ScTaO₄ (space group Cmc2₁) was studied in PBEsol, where its longest center-to-vertex distance in the Sc coordination polyhedron equals 2.533 Å.